At the LAK on r2SCAN geometries level, an O atom (bonded to 2 Ga and 1 Zn; 3.78 Å from the defect) at interstitial H (charge -1; as a hydroxyl; nearest metals Ga at 2.5 Å, Ga at 2.5 Å, Ga at 2.5 Å, Zn at 2.6 Å and Ga at 3.2 Å) in a-Ga-Zn-O (cation ratio Ga:Zn = 5:1) (remark: such values missed their lab check; a learned potential made the glass; metals trap two of the electrons; the sign means little, as η is near 1) shows a quadrupole coupling C_Q of ¹⁷O of -4.13 MHz.

At the LAK on r2SCAN geometries level, an O atom (bonded to 1 Ga and 2 Zn; 3.23 Å from the defect) at an O vacancy holding one H (charge -1; as H on metal; the missing O was bonded to 1 Ga and 2 Zn; nearest metals Zn at 1.6 Å, Ga at 1.7 Å, Zn at 2.1 Å, Zn at 3.2 Å and Ga at 3.3 Å) in amorphous In-Ga-Zn oxide (In:Ga:Zn = 1:1:2) (remark: such values missed their lab check; a learned potential made the glass; it may ionize in a larger cell; metals trap two of the electrons, and in HSE06 such forms are almost never as stable as charge +1) shows a quadrupole coupling C_Q of ¹⁷O of 4.33 MHz.

At the r²SCAN level, an O atom (bonded to 3 In; 3.43 Å from the defect) at an O vacancy (charge 0; the missing O was bonded to 4 In; nearest metals In at 1.7 Å, In at 1.9 Å, In at 2.3 Å, In at 2.4 Å and Ga at 3.5 Å) in amorphous In-Ga oxide (In:Ga = 2:1) (remark: such values missed their lab check; a learned potential made the glass; it may ionize in a larger cell) shows a quadrupole coupling C_Q of ¹⁷O of 2.67 MHz and a field-gradient asymmetry η of 0.81.

At the r2SCAN with semicore states level, an O atom (bonded to 2 Ga and 1 Zn at 1.85 to 1.98 Å) in a-Ga-Zn-O (cation ratio Ga:Zn = 1:1) (quenched structure 7, no defects) (remark: such values missed their lab check; a learned potential made the glass) shows a quadrupole coupling C_Q of ¹⁷O of 5.69 MHz.

According to LAK on r2SCAN geometries, an O atom (bonded to 3 Ga and 1 Zn; 2.80 Å from the defect) at an O vacancy holding one H (charge +1; as H on metal; the missing O was bonded to 2 Ga and 1 Zn; nearest metals Ga at 1.9 Å, Ga at 1.9 Å, Zn at 2.3 Å, Zn at 3.6 Å and Zn at 3.7 Å) in amorphous oxide with a metal composition of In:Ga:Zn = 1:4:1 (remark: such values missed their lab check; a learned potential made the glass) has a quadrupole coupling C_Q of ¹⁷O of -2.77 MHz.

According to LAK on r2SCAN geometries, an O atom (bonded to 1 In, 1 Ga and 1 Zn; 2.69 Å from the defect) at an O vacancy (charge +2; the missing O was bonded to 3 In; nearest metals In at 2.1 Å, In at 2.2 Å, In at 2.4 Å, Ga at 3.2 Å and In at 3.3 Å) in InGaZnO4 (amorphous) (remark: such values missed their lab check; a learned potential made the glass) has a quadrupole coupling C_Q of ¹⁷O of 4.19 MHz.

According to r²SCAN, an O atom (bonded to 3 In and 1 Zn; 3.95 Å from the defect) at interstitial H (charge -1; as H on metal; nearest metals In at 1.8 Å, In at 2.1 Å, In at 2.4 Å, Zn at 3.0 Å and Zn at 3.1 Å) in amorphous In-Zn oxide (In:Zn = 2:1) (remark: such values missed their lab check; a learned potential made the glass; usually not the lowest form at this charge) has a quadrupole coupling C_Q of ¹⁷O of -3.47 MHz and a field-gradient asymmetry η of 0.26.

At the HSE06 on r2SCAN geometries level, an O atom (bonded to 3 In and 1 Ga; 3.97 Å from the defect) at interstitial H (charge +1; as a hydroxyl; nearest metals In at 2.5 Å, Ga at 2.7 Å, In at 2.7 Å, In at 2.8 Å and Ga at 2.9 Å) in a-In-Ga-O (cation ratio In:Ga = 1:1) (remark: such values missed their lab check; a learned potential made the glass) shows a quadrupole coupling C_Q of ¹⁷O of -2.68 MHz.

According to HSE06 on r2SCAN geometries, an O atom (bonded to 1 In and 2 Ga; 3.28 Å from the defect) at an O vacancy holding one H (charge +1; as H on metal; the missing O was bonded to 3 Ga; nearest metals Ga at 1.9 Å, Ga at 2.3 Å, Ga at 2.7 Å, Ga at 2.9 Å and Ga at 2.9 Å) in a-In-Ga-O (cation ratio In:Ga = 1:2) (remark: such values missed their lab check; a learned potential made the glass) has a quadrupole coupling C_Q of ¹⁷O of -5.29 MHz.

According to LAK on r2SCAN geometries, an O atom (bonded to 4 In at 2.11 to 2.36 Å) in a-In-Zn-O (cation ratio In:Zn = 5:1) (quenched structure 3, no defects) (remark: such values missed their lab check; a learned potential made the glass) has a quadrupole coupling C_Q of ¹⁷O of 1.70 MHz.

According to HSE06 on r2SCAN geometries, an O atom (bonded to 1 Ga and 2 Zn; 2.78 Å from the defect) at an O vacancy (charge +2; the missing O was bonded to 2 Ga and 1 Zn; nearest metals Zn at 2.2 Å, Ga at 2.7 Å, Ga at 3.3 Å, Ga at 3.5 Å and Zn at 3.5 Å) in a-Ga-Zn-O (cation ratio Ga:Zn = 2:1) (remark: such values missed their lab check; a learned potential made the glass) has a quadrupole coupling C_Q of ¹⁷O of 5.23 MHz.

At the LAK on r2SCAN geometries level, an O atom (bonded to 3 Ga; to 1 In and 3 Ga without the defect; 3.11 Å from the defect) at an O vacancy holding one H (charge -1; as H on metal; the missing O was bonded to 2 In, 1 Ga and 1 Zn; nearest metals In at 1.7 Å, Zn at 2.2 Å, Ga at 2.3 Å, In at 3.1 Å and Ga at 3.4 Å) in amorphous In-Ga-Zn oxide (In:Ga:Zn = 2:3:1) (remark: such values missed their lab check; a learned potential made the glass; it may ionize in a larger cell; metals trap two of the electrons, and in HSE06 such forms are almost never as stable as charge +1) shows a quadrupole coupling C_Q of ¹⁷O of 3.95 MHz.

According to LAK on r2SCAN geometries, an O atom (bonded to 3 Ga; 2.98 Å from the defect) at an O vacancy (charge 0; the missing O was bonded to 1 In and 2 Ga; nearest metals Ga at 1.5 Å, Ga at 1.7 Å, In at 2.2 Å, Ga at 3.5 Å and Ga at 3.6 Å) in a-In-Ga-O (cation ratio In:Ga = 1:5) (remark: such values missed their lab check; a learned potential made the glass; the sign means little, as η is near 1) has a quadrupole coupling C_Q of ¹⁷O of -4.25 MHz.

At the LAK on r2SCAN geometries level, an O atom (bonded to 1 Ga and 3 Zn; 3.82 Å from the defect) at an O vacancy holding one H (charge -1; as H on metal; the missing O was bonded to 2 Ga and 1 Zn; nearest metals Zn at 1.8 Å, Ga at 1.9 Å, Ga at 2.1 Å, Zn at 2.7 Å and Ga at 3.4 Å) in a-Ga-Zn-O (cation ratio Ga:Zn = 1:2) (remark: such values missed their lab check; a learned potential made the glass; metals trap two of the electrons, and in HSE06 such forms are almost never as stable as charge +1) shows a quadrupole coupling C_Q of ¹⁷O of 2.27 MHz.

According to r2SCAN with semicore states, an O atom (bonded to 2 In and 1 Ga at 1.86 to 2.12 Å) in amorphous oxide with a metal composition of In:Ga:Zn = 3:2:1 (quenched structure 3, no defects) (remark: such values missed their lab check; a learned potential made the glass) has a quadrupole coupling C_Q of ¹⁷O of 6.06 MHz.

At the LAK on r2SCAN geometries level, an O atom (bonded to 3 Ga at 1.84 to 2.00 Å) (the lower in coupling of 2 such) in Ga2O3 (amorphous) (quenched structure 8, no defects) (remark: such values missed their lab check; a learned potential made the glass; the sign means little, as η is near 1) shows a quadrupole coupling C_Q of ¹⁷O of 4.90 MHz.

At the r²SCAN level, an O atom (bonded to 2 In and 2 Zn; 2.58 Å from the defect) at an O vacancy holding one H (charge +1; as H on metal; the missing O was bonded to 1 In and 2 Zn; nearest metals Zn at 1.7 Å, Zn at 1.7 Å, Zn at 2.8 Å, In at 3.0 Å and In at 3.3 Å) in amorphous oxide with a metal composition of In:Ga:Zn = 1:1:4 (remark: such values missed their lab check; a learned potential made the glass; includes a lasting rearrangement of the glass) shows a quadrupole coupling C_Q of ¹⁷O of 2.09 MHz and a field-gradient asymmetry η of 0.83.

At the LAK on r2SCAN geometries level, an O atom (bonded to 1 In and 3 Zn; 3.60 Å from the defect) at interstitial H (charge +1; as a hydroxyl; nearest metals In at 2.6 Å, In at 2.7 Å, In at 2.8 Å, Zn at 3.0 Å and In at 3.1 Å) in a-In-Zn-O (cation ratio In:Zn = 1:1) (remark: such values missed their lab check; a learned potential made the glass) shows a quadrupole coupling C_Q of ¹⁷O of 2.79 MHz.

According to HSE06 on r2SCAN geometries, an O atom (bonded to 4 In; 3.94 Å from the defect) at an O vacancy with one H 4.0 Å away (charge -1; as H on metal; the missing O was bonded to 4 In; the metals nearest to the vacant site are In at 1.7 Å, In at 1.9 Å, In at 2.0 Å, Zn at 3.7 Å and Ga at 3.8 Å) in amorphous In-Ga-Zn oxide (In:Ga:Zn = 4:1:1) (remark: such values missed their lab check; a learned potential made the glass; metals trap two of the electrons, and in HSE06 such forms are almost never as stable as charge +1) has a quadrupole coupling C_Q of ¹⁷O of -1.88 MHz.

According to HSE06 on r2SCAN geometries, an O atom (bonded to 2 In and 2 Zn; 2.55 Å from the defect) at an O vacancy with one H 2.1 Å away (charge -1; as H on metal; the missing O was bonded to 2 In and 2 Zn; the metals nearest to the vacant site are In at 1.4 Å, Zn at 2.2 Å, Zn at 2.6 Å, Zn at 2.7 Å and In at 2.7 Å) in amorphous In-Ga-Zn oxide (In:Ga:Zn = 5:1:6) (remark: such values missed their lab check; a learned potential made the glass; the structure isn't a minimum in HSE06; it may ionize in a larger cell; metals trap two of the electrons, and in HSE06 such forms are almost never as stable as charge +1) has a quadrupole coupling C_Q of ¹⁷O of 1.97 MHz.

At the LAK on r2SCAN geometries level, an O atom (bonded to 4 Zn; 3.03 Å from the defect) at interstitial H (charge +1; as a hydroxyl; nearest metals Zn at 2.4 Å, Zn at 2.4 Å, Zn at 2.5 Å, Zn at 2.5 Å and Zn at 2.7 Å) in a-Ga-Zn-O (cation ratio Ga:Zn = 1:5) (remark: such values missed their lab check; a learned potential made the glass) shows a quadrupole coupling C_Q of ¹⁷O of 2.66 MHz.

At the LAK on r2SCAN geometries level, an O atom (bonded to 1 Ga and 2 Zn; 3.24 Å from the defect) at an O vacancy (charge +2; the missing O was bonded to 4 Zn; nearest metals Zn at 2.4 Å, Zn at 2.8 Å, Zn at 3.0 Å, Zn at 3.1 Å and Ga at 3.6 Å) in amorphous oxide with a metal composition of In:Ga:Zn = 1:3:6 (remark: such values missed their lab check; a learned potential made the glass; includes a lasting rearrangement of the glass) shows a quadrupole coupling C_Q of ¹⁷O of 2.40 MHz.

At the r2SCAN with semicore states level, an O atom (bonded to 1 In, 1 Ga and 1 Zn at 1.84 to 2.17 Å) in amorphous oxide with a metal composition of In:Ga:Zn = 2:1:2 (quenched structure 6, no defects) (remark: such values missed their lab check; a learned potential made the glass) shows a quadrupole coupling C_Q of ¹⁷O of 4.72 MHz.

According to LAK on r2SCAN geometries, an O atom (bonded to 2 In and 1 Ga; 2.31 Å from the defect) at an O vacancy with one H 3.5 Å away (charge -1; as H on metal; the missing O was bonded to 1 In and 2 Ga; the metals nearest to the vacant site are In at 1.5 Å, Ga at 1.7 Å, In at 2.6 Å, Ga at 2.9 Å and Ga at 3.2 Å) in amorphous oxide with a metal composition of In:Ga:Zn = 1:2:1 (remark: such values missed their lab check; a learned potential made the glass; metals trap two of the electrons, and in HSE06 such forms are almost never as stable as charge +1) has a quadrupole coupling C_Q of ¹⁷O of 3.23 MHz.